formula & space group & method & mean atomic volume [A^3/atom] \\
\hline
Sc₂SSe₂ & C2/m, #12 & PET-MAD-S 1.6 (machine-learned potential) & 23 \\